At the r²SCAN+rVV10 level, a freestanding anatase (I41/amd) TiO₂ (101) slab with 6 cation layers (2×1 surface cell, unpassivated surfaces, 1 Be_Ti and 1 V_O per 39 Å² supercell, dopants in the first (outermost) cation layer) (remark: not checked against measurements) shows a mean effective coordination number of Be of 3.0, a mean bond length of Be of 1.572 Å, a mean Bader charge of Be of 1.74 e, a shortest distance from Be to O vacancy of 2.31 Å and a mean change in the bond vectors far from the dopants of 0.01 Å.